{"compound": "wurtzite GaN", "space_group": "P63mc", "system": "As on N's site next to Cd on Ga's site, charge 0, spin 1/2, about Cs symmetry, nucleus: Ga with 4 N at 1.93 to 1.95 Å, 4.93 Å from the atom with the most spin, mean of 2 alike", "method": "DD-PBE0 on HSE06 geometries", "remark": "the isotropic part lacks core polarization", "gallium-69 contact hyperfine constant [MHz]": 15.0, "⁶⁹Ga anisotropic hyperfine parameter b (A∥ = a + 2b) [MHz]": 2.41}